Computed values

Au2GeSe3 (Cmc21); PET-MAD-S 1.6 (machine-learned potential) (remark: doubtful: it relaxed to a cell whose proportions differ from the given one's by over 8%); energy relative to the Cc structure: -15.93 meV/atom
Ga$_6$PAs$_5$ (Cm), (010) in-plane biaxial strain of -2%; LDA; calculated band gap: 0.63 eV